Computed values

With LDA, we obtain for the (11-20) MgZn2Se3 surface [P3m1] (8.1 Å film) an ionization energy of 5.9 eV.
Calculations on the (11-20) surface of ZnSiN2 [R3m] (4.6 Å film) with PBE yield an ionization energy of 5.5 eV.
With LDA, we obtain for a sheet of CdH2O2 [P-3m1] (3 layers) an ionization energy of 4.4 eV.
Calculations on the (11-20) Ga2GeTe surface [R3m] (8.3 Å film) with PBE+D3(BJ) yield an ionization energy of 4.6 eV.